Simulation summary

Task: estimate the transition-state theory on r2SCAN+rVV10 result for RuO4 adsorbed on a full inhibitor layer of acetylacetone (enol) (bound by Hacac → C5H7O2* + ½ H2; 2.5 per nm²) on bare Ru(0001) (1.57 nm² cell) (remark: not checked against measurements; with estimated vibrations).
Answer: Arrhenius Ea for molecular desorption at 250 °C 1.92 eV, base-10 logarithm of the Arrhenius A factor for non-dissociative desorption in s⁻¹ at 250 °C 17.7, log10 of the molecular desorption rate constant in s⁻¹ at 150 °C -5.2, log10 of the molecular desorption rate constant in s⁻¹ at 250 °C -0.8 and log10 of the molecular desorption rate constant in s⁻¹ at 350 °C 2.1

Task: estimate the transition-state theory on ωB97M-V//r2SCAN+rVV10 result for MoO2Cl2 adsorbed on a full inhibitor layer of methanesulfonic acid (bound by MeSO3H + OH* → CH3SO3* + H2O; 3.4 per nm²), less one molecule per cell, on OH-terminated amorphous SiO2 (4.1 OH nm⁻²) (1.45 nm² periodic slab model) (remark: not checked against measurements; one patch of a glass that a learned potential made; the slab has a lower form; with estimated vibrations).
Answer: Arrhenius Ea for molecular desorption at 400 °C 0.59 eV, log10 of the molecular desorption rate constant in s⁻¹ at 250 °C 10.7, log10 of the molecular desorption rate constant in s⁻¹ at 400 °C 12.0 and log10 of the molecular desorption rate constant in s⁻¹ at 550 °C 12.8

Q: What does transition-state theory on optB88-vdW//r2SCAN+rVV10 give for MoO2Cl2 adsorbed on a full inhibitor layer of dichlorodimethylsilane (bound by SiMe2Cl2 + H* → SiC2H6Cl* + HCl; 3.6 per nm²), less one molecule per cell, on OH-terminated amorphous Al2O3 (7.2 OH nm⁻²) (1.11 nm² periodic slab model) (remark: not checked against measurements; one patch of a glass that a learned potential made; the slab has a lower form; with estimated vibrations)?
A: The Arrhenius Ea for molecular desorption at 400 °C is 0.65 eV, the log10 of the molecular desorption rate constant in s⁻¹ at 250 °C is 10.1, the log10 of the molecular desorption rate constant in s⁻¹ at 400 °C is 11.5 and the log10 of the molecular desorption rate constant in s⁻¹ at 550 °C is 12.4.

Task: estimate the transition-state theory on ωB97M-V//r2SCAN+rVV10 result for HCOOH adsorbed on amorphous Si3N4 film surface with NH2 and NH site densities of 4.3 and 4.3 nm⁻², respectively (1.16 nm² periodic slab model) (remark: not checked against measurements; one patch of a glass that a learned potential made; the slab has a lower form).
Answer: Arrhenius Ea for molecular desorption at 250 °C 0.84 eV, log10 of the molecular desorption rate constant in s⁻¹ at 150 °C 7.5, log10 of the molecular desorption rate constant in s⁻¹ at 250 °C 9.4, log10 of the molecular desorption rate constant in s⁻¹ at 350 °C 10.7 and log10 of the molecular desorption rate constant in s⁻¹ at 450 °C 11.6